DFT results

Crystal & Space group & Case & Theory & Bulk modulus [GPa] \\
\hline
Heusler Co$_2$FeSi & - & - & PET-OMat-S (machine-learned potential) & 185 \\
Sc$_2$SbS & Pmmn & - & PET-OMAD-S (machine-learned potential) & 77 \\
LiReO$_4$ (lithium perrhenate) & I4$_1$cd & - & MACE-MPA-0+D3(BJ) (machine-learned potential) & 30 \\
TiGeO4 & I-4 & on the lattice of SiGeO4 & vdW-DF2 & 27 \\
Rh5Sn3 & Cmmm & - & GGA-PBEsol & 199 \\
Hf2TiRuO8 & C2/m & - & PET-OMat-S (machine-learned potential) & 213 \\
RuAl$_4$Ni$_5$ & P3m1 & - & PET-OMat-S (machine-learned potential) & 130 \\
V3Hf4Ga & Pmmm & - & MACE-MPA-0 (machine-learned potential) & 104 \\
MgZrPdZn & F$\bar{4}$3m & - & PET-OMat-S (machine-learned potential) & 103 \\
La$_2$RuGa$_{10}$ & I4/mmm & - & MACE-MPA-0 (machine-learned potential) & 66 \\
SrCuCd$_2$F$_8$ & Cmmm & - & MACE-MPA-0 (machine-learned potential) & 59 \\
Y$_3$C$_2$ & R$\bar{3}$m & - & HSE & 57 \\
NaMnAs & P4/nmm & at 4.5 GPa & GGA-PBEsol & 78 \\
NbMoW5 & Cm & - & MACE-MPA-0 (machine-learned potential) & 342 \\
MnCo$_2$Ni$_9$ & P4/mmm & at 4 GPa & GGA-PBEsol & 240 \\
Y$_2$Co$_3$RuGe$_4$ & P$\bar{4}$m2 & - & GGA-PBEsol & 138 \\
Zn2SiSe4 & Fd-3m & - & GGA-PBEsol & 75 \\
ordered LaRh$_2$Ga$_{0.5}$Al$_{1.5}$ & P$\bar{4}$m2 & - & GGA-PBEsol & 123 \\
Lu$_3$PdNi$_2$ & P4/mmm & on the lattice of Sc3PdNi2 & r²SCAN & 167 \\
ordered Mg$_{0.75}$Cd$_{0.25}$O & R$\bar{3}$m & - & MACE-MPA-0 (machine-learned potential) & 144 \\
Pd$_3$AuZn & C2/c & - & PET-OMat-S (machine-learned potential) & 145 \\
Mg$_2$BeCd$_3$S$_6$ & P3m1 & - & r²SCAN & 63 \\
SrAg$_2$GeS$_2$Se$_2$ & P1 & P1 order with 56% unlike pairs & PET-OMAD-S (machine-learned potential) & 43 \\
PbGe$_2$Se$_3$ & P2$_1$/m & - & PET-OMat-S (machine-learned potential) & 18 \\